First-principles data

| crystal | space group | system | method | remark | result |
|---|---|---|---|---|---|
| wurtzite gallium nitride | - | Pb-on-Ga substitution (PbGa), defects of charge -1, no scattering by free electrons or holes, mean over crystal directions | HSE06 (partly with r2SCAN force constants) + T-matrix and Boltzmann transport | the same calculation in r2SCAN missed its lab check on dopants that give free carriers; the defect's scattering is probably a little low | critical defect density nc for a 10% loss of lattice thermal conductivity (LTC) at 300 K 1.5e+18 cm^-3; critical defect density nc for a 50% loss of lattice thermal conductivity (LTC) at 300 K 3.5e+19 cm^-3 |
| cubic aluminum arsenide | - | Ta-on-Al substitution (TaAl), charge state +2, free-carrier scattering neglected | PBEsol (partly with r2SCAN force constants) + T-matrix and Boltzmann transport | the same calculation in r2SCAN missed its lab check on dopants that give free carriers; the defect's scattering is probably a little low; from a small supercell, whose images affect the defect strongly | critical defect density nc for a 10% loss of lattice thermal conductivity (LTC) at 300 K 1.6e+18 cm^-3; critical defect density nc for a 50% loss of lattice thermal conductivity (LTC) at 300 K 2.8e+19 cm^-3 |
| w-aluminum nitride | - | Ta-on-Al substitution (TaAl), orientation-averaged, net charge +1 e, 1 unpaired e⁻, free-carrier scattering not included | r2SCAN + T-matrix and Boltzmann transport | this method missed its lab check on dopants that give free carriers; the defect's scattering is probably a little low; leaves out scattering by the defect's spin or reorientation; the force constants are rough | critical defect density nc for a 10% loss of lattice thermal conductivity (LTC) at 300 K 1.3e+18 cm^-3; critical defect density nc for a 50% loss of lattice thermal conductivity (LTC) at 300 K 3e+19 cm^-3 |
| monoclinic gallium oxide | - | Na-on-Ga substitution (NaGa), octahedral Ga position, charge q = 0, isotropic average | HSE06 (partly with r2SCAN force constants) + T-matrix and Boltzmann transport | the same calculation in r2SCAN missed its lab check; rough, as an atom is too loosely held to be harmonic | critical defect density nc for a 10% loss of lattice thermal conductivity (LTC) at 300 K 1.1e+19 cm^-3; critical defect density nc for a 50% loss of lattice thermal conductivity (LTC) at 300 K 1.9e+20 cm^-3 |
| zinc-blende ZnSe | F4̄3m | B-on-Se substitution (BSe), q = -1, 2S = 2, no scattering by free electrons or holes | r2SCAN + T-matrix and Boltzmann transport | this method missed its lab check on dopants that give free carriers; the defect's scattering is probably a little low; leaves out scattering by the defect's spin or reorientation | critical defect density nc for a 10% loss of lattice thermal conductivity (LTC) at 300 K 3.4e+19 cm^-3; critical defect density nc for a 50% loss of lattice thermal conductivity (LTC) at 300 K 5.3e+20 cm^-3 |
| sphalerite zinc telluride | - | P-on-Zn substitution (PZn), charge state +1, free-carrier scattering neglected | PBEsol (partly with r2SCAN force constants) + T-matrix and Boltzmann transport | the same calculation in r2SCAN missed its lab check on dopants that give free carriers; the defect's scattering is probably a little low; from a small supercell, whose images affect the defect strongly | critical defect density nc for a 10% loss of lattice thermal conductivity (LTC) at 300 K 1.4e+18 cm^-3; critical defect density nc for a 50% loss of lattice thermal conductivity (LTC) at 300 K 3.1e+19 cm^-3 |
| wurtzite zinc oxide | - | Au-on-Zn substitution (AuZn), +1 charge state, Au relaxed off-center, excluding scattering by free carriers, orientationally averaged | r2SCAN + T-matrix and Boltzmann transport | this method missed its lab check on dopants that give free carriers; the defect's scattering is probably a little low; sensitive to a small gap between the defect's levels | critical defect density nc for a 10% loss of lattice thermal conductivity (LTC) at 300 K 7e+18 cm^-3; critical defect density nc for a 50% loss of lattice thermal conductivity (LTC) at 300 K 1.3e+20 cm^-3 |
| ZnInGaO4 | R3m | Si on O's site, ordered model, (1 Zn + 3 In)-coordinated O site, charge +4, Si relaxed off the site, like an interstitial beside a vacancy, no free-carrier scattering, averaged over directions | PBEsol (partly with r2SCAN force constants) + T-matrix and Boltzmann transport | the same calculation in r2SCAN missed its lab check on dopants that give free carriers; the defect's scattering is probably a little low; the real, disordered material conducts heat much less well; rough, as an atom is too loosely held to be harmonic | critical defect density nc for a 10% loss of lattice thermal conductivity (LTC) at 300 K 4.8e+18 cm^-3; critical defect density nc for a 50% loss of lattice thermal conductivity (LTC) at 300 K 8.4e+19 cm^-3 |
| cubic diamond (carbon) | - | Ca substitutional (CaC), q = +2, 2S = 2, no scattering by free electrons or holes | HSE06 (partly with r2SCAN force constants) + T-matrix and Boltzmann transport | the same calculation in r2SCAN missed its lab check on dopants that give free carriers; leaves out scattering by the defect's spin or reorientation; may not be converged in the phonon mesh; rough, as its spin state depends on the k-points | critical defect density nc for a 10% loss of lattice thermal conductivity (LTC) at 300 K 1.2e+18 cm^-3; critical defect density nc for a 50% loss of lattice thermal conductivity (LTC) at 300 K 1.7e+19 cm^-3 |
| monoclinic zirconia | - | interstitial Ni (Niᵢ), defects of charge +2, no scattering by free electrons or holes, mean over crystal directions | r2SCAN + T-matrix and Boltzmann transport | this method missed its lab check on dopants that give free carriers; the defect's scattering is probably a little low; the host's anharmonic force constants fit less well than usual | critical defect density nc for a 10% loss of lattice thermal conductivity (LTC) at 300 K 7.6e+19 cm^-3 |
| B3 aluminum antimonide | - | La-on-Al substitution (LaAl), charge q = 0, off-site relaxation of La, quasi-interstitial beside the vacant site | r2SCAN + T-matrix and Boltzmann transport | this method missed its lab check; rough, as an atom is too loosely held to be harmonic | critical defect density nc for a 10% loss of lattice thermal conductivity (LTC) at 300 K 1.2e+18 cm^-3; critical defect density nc for a 50% loss of lattice thermal conductivity (LTC) at 300 K 1.7e+19 cm^-3 |
| zinc-blende indium phosphide | F4̄3m | interstitial Au (Auᵢ), charge state +1, free-carrier scattering neglected | PBEsol (partly with r2SCAN force constants) + T-matrix and Boltzmann transport | the same calculation in r2SCAN missed its lab check on dopants that give free carriers; the defect's scattering is probably a little low; rough, as an atom is too loosely held to be harmonic | critical defect density nc for a 10% loss of lattice thermal conductivity (LTC) at 300 K 8.6e+17 cm^-3; critical defect density nc for a 50% loss of lattice thermal conductivity (LTC) at 300 K 1.6e+19 cm^-3 |
| cubic BAs | F-43m | interstitial Cl, charge +1, no free-carrier scattering | HSE06 (partly with r2SCAN force constants) + T-matrix and Boltzmann transport | the same calculation in r2SCAN missed its lab check on dopants that give free carriers; from a small supercell, whose images affect the defect strongly; rough, as an atom is too loosely held to be harmonic | critical defect density nc for a 10% loss of lattice thermal conductivity (LTC) at 300 K 4.8e+17 cm^-3; critical defect density nc for a 50% loss of lattice thermal conductivity (LTC) at 300 K 5.1e+18 cm^-3 |
| alpha-alumina | - | interstitial Ni (Niᵢ), neutral defect, directionally averaged | PBEsol (partly with r2SCAN force constants) + T-matrix and Boltzmann transport | the same calculation in r2SCAN missed its lab check | critical defect density nc for a 10% loss of lattice thermal conductivity (LTC) at 300 K 1.6e+19 cm^-3; critical defect density nc for a 50% loss of lattice thermal conductivity (LTC) at 300 K 2.3e+20 cm^-3 |
| β-Si3N4 | P63/m | As on Si's site, charge -3, As relaxed off the site, like an interstitial beside a vacancy, no free-carrier scattering, averaged over directions | HSE06 (partly with r2SCAN force constants) + T-matrix and Boltzmann transport | the same calculation in r2SCAN missed its lab check on dopants that give free carriers; the defect's scattering is probably a little low; this method makes the pure crystal's conductivity far too high; a defect's relative effect may be much too large | critical defect density nc for a 10% loss of lattice thermal conductivity (LTC) at 300 K 2.3e+18 cm^-3; critical defect density nc for a 50% loss of lattice thermal conductivity (LTC) at 300 K 2.9e+19 cm^-3 |
| B1 magnesium oxide | - | interstitial As (Asᵢ), charge state -1, free-carrier scattering neglected | r2SCAN + T-matrix and Boltzmann transport | this method missed its lab check on dopants that give free carriers; the defect's scattering is probably a little low | critical defect density nc for a 10% loss of lattice thermal conductivity (LTC) at 300 K 8.9e+18 cm^-3; critical defect density nc for a 50% loss of lattice thermal conductivity (LTC) at 300 K 1.2e+20 cm^-3 |